Computed values

compound, symmetry, system, functional, remark, result
BN adsorbed on the Ir (211) facet, -, -, rev-vdW-DF2, -, "d(B_ads–Ir_surf), shortest 2.16 Å; d(N_ads–Ir_surf), shortest 2.00 Å; adsorbate B–N bond length 1.44 Å"
amorphous indium gallium zinc oxide with an atomic ratio of In:Ga:Zn = 1:1:2, -, "O atom (bonded to 1 In and 3 Zn; 3.85 Å from the defect) at an O vacancy holding one H (charge -1; as H on metal; the missing O was bonded to 1 In and 2 Zn; nearest metals Zn at 1.9 Å, Zn at 2.3 Å, Zn at 2.9 Å, In at 2.9 Å and Zn at 3.3 Å)", HSE06 on r²SCAN geometries, "such values missed their lab check; a learned potential made the glass; it may ionize in a larger cell; metals trap two of the electrons, and in HSE06 such forms are almost never as stable as charge +1; includes a lasting rearrangement of the glass", ¹⁷O quadrupolar coupling constant C_Q -2.96 MHz
monoclinic HfO2, -, "Sn(i) diffusion, path: the lowest for long-range travel within one plane, charge +4", HSE06, a rival form or path lies close; not checked against measurements, "activation volume for migration (positive when the barrier increases with pressure) 8.3 Å3; strain derivative of the migration barrier for biaxial strain in the (001) plane (tensile positive) -106 meV/%; dE_m/dε (uniaxial stress ∥ [100], tensile ε > 0) -84 meV/%"
hydrogenated amorphous silicon nitride (SiN:H) with 20% H (modelled as Si44N62H26), -, "one NO molecule, at one cell's bottleneck, centred 1.8 Å from the nearest atom of the undisturbed glass, closest contact O to H 2.03 Å", transition-state theory on r²SCAN+rVV10, "not checked against measurements; the glass is a bond-switching model; bonds of the glass change; the search can miss sites where the gas takes an electron or reacts; for the intact gas, which may also react with the glass; the gas reacts beyond the saddle; uncertain by an order of magnitude or more; a real film may be far more permeable", common logarithm of that cell's permeation coefficient in mol/(m s Pa) for a dilute gas at 25 °C -48.0; common logarithm of that cell's permeation coefficient in mol/(m s Pa) for a dilute gas at 200 °C -36.2; common logarithm of that cell's permeation coefficient in mol/(m s Pa) for a dilute gas at 400 °C -30.2
an isolated pair of neutral Sr and Cs atoms, -, "lowest electronic state found, head-on collision, by centre-of-mass energy", scalar-relativistic MP2, not checked against measurements, apsis of the collision at 1 eV 3.278 Å; apsis of the collision at 3 eV 2.639 Å; apsis of the collision at 10 eV 2.079 Å; apsis of the collision at 30 eV 1.684 Å; apsis of the collision at 100 eV 1.300 Å; apsis of the collision at 300 eV 0.980 Å
Si–O bond cleavage in Si(OSiH3)(OH)2-OSiH3 (a cluster model of SiO2) by H2F3⁻ in aqueous solution, -, "with 3 extra explicit water molecules and 1 M etchant, via an associative route", ωB97M-V/SMD//B3LYP-D4, this method missed its lab check, "free energy of the pre-reaction complex with respect to the isolated reactants at 25 °C 11.0 kJ/mol; G_rel of the 1st TS (forming Si–F bond, 25 °C, zero at separated reactants) 48.3 kJ/mol; ΔG(separated reactants → intermediate adduct) at 25 °C 30.0 kJ/mol; ΔG‡ of TS2 (Si–O scission with 2 H transfers, 25 °C) measured from the separated reactants 37.6 kJ/mol; Gibbs free energy of the product complex relative to the separated reactants at 25 °C 12.8 kJ/mol"
"bare CoSi2(111), ending in a Si-Co-Si trilayer", -, "surface Si atom (bonded to 3 Co and 2 Si, and to N of the adsorbate; level with the adsorbate-free surface's top heavy atom; one of 3 alike) beside intact adsorbed Ti(NMe2)4, coverage 0.91 per nm²", r²SCAN+rVV10, -, smallest bonded Si–Co distance 2.27 Å; largest bonded Si–Co distance 2.29 Å; d_min(Si–Si) 2.59 Å; maximum Si–Si bond length 2.61 Å; d(Si–N_ads) 1.85 Å
"In-substituted 4H-SiC (P63mc, 2.08% of C atoms replaced, dopant density 1.0×10²¹ cm⁻³)", -, "ordered neutral h-site dopants, 4 Si neighbors, undoped-host lattice (r2SCAN), site sym. 3m, w/o SOC", HSE06 on r²SCAN geometries, "not checked against measurements; another form is close in energy, and other methods may prefer it", theoretical mean energy of the lowest minority-spin In p level in the gap (above the valence band edge) 1.40 eV; theoretical bottom of the lowest minority-spin In p level in the gap (above the valence band edge) 1.36 eV; theoretical top of the lowest minority-spin In p level in the gap (above the valence band edge) 1.41 eV; filling of the lowest minority-spin In p level in the gap 100 %; share on In of the lowest minority-spin In p level in the gap 31 %
aqueous-phase reaction of HF plus H3O⁺ with the yttrium silicate model cluster Y(OH)2(H2O)–OSi(OH)3 that breaks the Y–O bond, -, "microsolvated by 3 additional H2O, c(preassociated etchant) = 1 mol/L, entering ligand first adds to the metal center", ωB97M-V/SMD//B3LYP-D4, "this method missed its lab check; includes the metal's uptake of water; the metal may hold too few waters; forms with a further bridge, which can be much lower, were left out", electronic energy of the post-reaction complex with respect to the separated reactants -222.4 kJ/mol
hydrogenated amorphous silicon-carbon alloy (a-SiC:H) with 42 at.% H (model composition Si40C44H60), -, "one triplet O2 molecule, single-cell bottleneck, center-to-nearest-atom distance 1.66 Å in the pristine glass, closest approach 1.99 Å between O and H", rev-vdW-DF2 on r²SCAN+rVV10 geometries, not checked against measurements; the glass is a bond-switching model; the search can miss sites where the gas takes an electron or reacts, "ETS − E_gas for permeation (TS: highest point of the easiest path through the glass, gas: free-gas reference state) 0.90 eV; migration barrier from the lowest-energy site to the highest saddle point on the most favorable path through the glass 0.98 eV"
"InGaZnO4 (amorphous, low density, 4.75 g/cm³)", -, "O atom (neighbours Zn at 1.89 Å (which has 4 O), Zn at 2.01 Å (4 O), In at 2.07 Å (5 O)), pristine structure from quench run 7", r2SCAN, not checked against measurements; a learned potential made the glass, "ΔEB(O 1s, initial state) with respect to the pristine-film O average -0.37 eV"
gas-phase dissociation AlMe(OMe)2 → AlMe(OMe) + OCH3, -, -, CCSD(T)//ωB97X-D3(BJ), not checked against measurements, 0 K bond dissociation energy 5.01 eV
gas-phase reaction BH2Ph → BH + C6H6, -, -, transition-state theory on r²SCAN-D4//PBE0-D3(BJ), not checked against measurements; the saddle lies below the separated products; the program warned about an electronic state, log10 k∞ (s⁻¹) at 200 °C -29.6; log10 k∞ (s⁻¹) at 300 °C -21.9; log10 k∞ (s⁻¹) at 400 °C -16.5
a-InGaO (In:Ga = 1:2), -, "Ga atom (neighbours O at 1.83, 1.85, 1.94 and 2.15 Å; H at 1.67 Å; nearest metal Ga at 2.90 Å; 1.64 Å from the defect) at an O vacancy holding two H (charge 0; as two H on metals; the missing O was bonded to 4 Ga; nearest metals Ga at 1.6 Å, Ga at 2.1 Å, Ga at 2.3 Å, Ga at 2.3 Å and Ga at 3.2 Å)", LAK ΔSCF on r²SCAN geometries, not checked against measurements; a learned potential made the glass, gallium 2p core-level binding energy minus its mean value in the film without defects -0.21 eV
the gas-phase dissociative ionization e⁻ + SbH2(NCO) → SbH2⁺ + NCO + 2 e⁻, -, -, r²SCAN-D4//ωB97X-D3(BJ), not checked against measurements, minimum energy thermochemically required for the reaction at 0 K 11.92 eV
an isolated pair of neutral La and Pt atoms, -, "lowest electronic state found, spin-unrestricted", scalar-relativistic r²SCAN, -, excess of α over β electrons at an interatomic distance of 0.4 Å 3; excess of α over β electrons at an interatomic distance of 0.45 Å 3; excess of α over β electrons at an interatomic distance of 0.5 Å 1; excess of α over β electrons at an interatomic distance of 0.6 Å 3; excess of α over β electrons at an interatomic distance of 0.8 Å 5; excess of α over β electrons at an interatomic distance of 0.9 Å 1
polar orthorhombic (Pca21) HfO2 with Al on 6.25% of the cation sites and compensating vacancies on 1.56% of the O sites, -, "(111) film at -2% biaxial strain, one quasi-random Hf30Al2O63 cell", r²SCAN+rVV10, not checked against measurements; the polar phase is strongly distorted, "εr^S (static, mean) 25.2; static dielectric constant normal to the film at fixed strain 23.7; mean optical dielectric constant 4.61; ε11^S (static, a = long axis) 18.3; ε22^S (static) 27.6; low-frequency dielectric constant along [001], the polar axis, at constant strain 29.9"
TiN(100) surface without adsorbates, -, "reaction MoF6 → MoF5* + F* (dissociative adsorption), 1.16 nm² simulation cell", RPBE//r²SCAN+rVV10, not checked against measurements; its electronic state is in doubt; the path was followed in a higher electronic state, energy of the product relative to the separated reactants -4.50 eV
gas-phase reaction As(hmds)3 → As(hmds)2 + hmds, -, hmds: bis(trimethylsilyl)amido, a collision-limit estimate on ωB97M(2)//PBE0-D3(BJ), not checked against measurements, log₁₀ of the upper-bound high-pressure-limit rate coefficient in s⁻¹ at 200 °C -2.6; log₁₀ of the upper-bound high-pressure-limit rate coefficient in s⁻¹ at 300 °C 2.1; log₁₀ of the upper-bound high-pressure-limit rate coefficient in s⁻¹ at 400 °C 5.3
bixbyite In2O3, -, "indium-site gallium paired with oxygen-site nitrogen (GaIn–NO), -1 charge state, on the 6-fold coordinated In site (In–O = 2.18 Å)", r2SCAN, such values missed their lab check, "initial-state O 1s BE shift vs. pristine bulk (one atom, 3.5 Å from defect center) -0.41 eV; initial-state O 1s BE shift vs. pristine bulk (one atom, 3.7 Å from defect center) -0.58 eV"
SiH4 adsorbed on the Ni (111) facet, -, -, rev-vdW-DF2, "some starts fell apart, so it may be short-lived", adsorption-induced change in zero-point energy -0.09 eV; q_ads (Bader) 0.19 e; ΔΦ (after minus before adsorption) at one adsorbate per 0.85 nm² -0.47 eV; highest harmonic vibrational frequency of the adsorbate 2167 cm^-1
WC, P-6m2, O trapped at a vacancy of W, r²SCAN+rVV10 on rescaled r²SCAN geometries, not checked against measurements, common logarithm of the vacancy content per matrix atom that puts half of the O in O–vacancy complexes at 100 °C -60.9; common logarithm of the vacancy content per matrix atom that puts half of the O in O–vacancy complexes at 400 °C -34.4; common logarithm of the vacancy content per matrix atom that puts half of the O in O–vacancy complexes at 800 °C -22.2
"Na–Lu pair (neutral atoms, isolated)", -, "lowest-energy state found, ratio of the interatomic potential to the unscreened nuclear repulsion", scalar-relativistic r²SCAN, not checked against measurements, screening function χ at an internuclear separation of 0.6 Å 0.0329; screening function χ at an internuclear separation of 0.7 Å 0.0219; screening function χ at an internuclear separation of 0.8 Å 0.0152; screening function χ at an internuclear separation of 0.9 Å 0.0109; screening function χ at an internuclear separation of 1 Å 0.00801; screening function χ at an internuclear separation of 1.1 Å 0.00593
Ta, Im-3m, "freestanding nanowire (growth direction [100], diameter 0.65 nm), 6 atoms per period", PBEsol on rescaled r²SCAN geometries, -, N(EF) 1.33 states/(eV atom)